Simulation summary

DFT (PBEsol) predicts that cubic calcium pyroniobate (Ca$_2$Nb$_2$O$_7$) [Fd$\bar{3}$m, cubic] ((110)-plane biaxial strain: +0.5%) has a D$_{calc}$ of 4.428 g/cm^3, a mean nearest-neighbour (NN) spacing of 2.049 Å, a d$_{min}$(Ca–first shell) of 2.255 Å, a longest Ca–X distance (X = first-shell neighbor) of 2.261 Å and a strain component in the direction normal to (110) of -0.287 %. Experiment gives unstrained Ca2Nb2O7 (P21) a density of 4.39 g/cm³.